According to r²SCAN, orthorhombic CsPt$_2$Cd$_3$ (space group Cmcm) has a ρ$_{calc}$ of 9.33 g/cm3, an energy relative to competing phases of -28 meV per atom, an atomization energy per atom of 2.89 eV atom⁻¹ and a density of states at the Fermi energy of 0.27 per eV per atom.
At the r²SCAN level, Mn2FeRh4Sb (space group Pmmn) shows a ρ$_{calc}$ of 9.90 g/cm3, an energy relative to competing phases of 25 meV per atom, an atomization energy per atom of 4.86 eV atom⁻¹ and a density of states at the Fermi energy of 0.27 per eV per atom.
According to r²SCAN+rVV10, monoclinic Rb$_3$Zr$_2$I$_7$ (space group P2/m) has a ρ$_{calc}$ of 4.59 g/cm3, an energy relative to competing phases of 17 meV per atom and an atomization energy per atom of 3.41 eV atom⁻¹.
According to r²SCAN, monoclinic beryllium monosulfide (space group Pc) has a ρ$_{calc}$ of 2.23 g/cm3 and an atomization energy per atom of 4.52 eV atom⁻¹. Experimentally, BeS (F-43m) has a cohesive energy of 199.7 kcal/mol. Experimentally, BeS (cubic, F-43m) has a density of 2.36 g/cm³ (298 K).
At the r²SCAN+rVV10 level, hexagonal Sr$_3$GaN$_3$ (space group P6$_3$/m) shows a ρ$_{calc}$ of 4.70 g/cm3, an energy relative to competing phases of -27 meV per atom and an atomization energy per atom of 4.18 eV atom⁻¹. In experiments on it, the density is 4.616 g/cm³ (hexagonal, 235 K, X-ray density).
According to r²SCAN, tetragonal SrZr$_4$C$_4$O (space group P4/nmm) has a ρ$_{calc}$ of 6.20 g/cm3, an energy relative to competing phases of 93 meV per atom, an atomization energy per atom of 7.09 eV atom⁻¹ and a density of states at the Fermi energy of 0.11 per eV per atom.
According to r²SCAN, trigonal CsCu$_3$O$_2$ (space group P$\bar{3}$m1) has a ρ$_{calc}$ of 4.68 g/cm3, an energy relative to competing phases of -13 meV per atom and an atomization energy per atom of 3.83 eV atom⁻¹.
According to r²SCAN+rVV10, tetragonal zinc metaborate (space group I$\bar{4}$) has a ρ$_{calc}$ of 4.35 g/cm3 and an atomization energy per atom of 6.03 eV atom⁻¹. Experimentally, ZnB2O4 (phase not stated) has a density of 4.2 g/cm³ (single crystal).